Task: estimate the r²SCAN on HSE06 geometries result for the Li(C) defect in diamond (C) (charge -1, spin 1, about Cs symmetry, nucleus: C with 4 C at 1.53 to 1.55 Å, 2.38 Å from the atom with the most spin, mean of 4 alike) (remark: in a test radical the isotropic part was over 25% off the all-electron value).
Answer: ¹³C isotropic hyperfine parameter a_iso 15.3 MHz and dipolar ¹³C hyperfine coupling constant T (A∥ = a_iso + 2T) 2.50 MHz

Q: What does DD-PBE0 on HSE06 geometries give for the (S(C)–Ti(Si)) defect complex in 4H-CSi (4H polytype, charge 0, spin 1, on the quasi-cubic site of C and the quasi-cubic site of Si, about C3v symmetry, nucleus: C with 4 Si at 1.86 to 1.89 Å, 5.31 Å from the atom with the most spin, mean of 3 alike)?
A: The ¹³C isotropic hyperfine parameter a_iso is 4.13 MHz, the dipolar ¹³C hyperfine coupling constant T (A∥ = a_iso + 2T) is 0.40 MHz and the site spin magnetisation (Voronoi-cell integration) is 0.009 electrons.